When zinc-blende GeC (space group F-43m) is calculated with TASK, the conduction-band effective mass is 0.30 mₑ.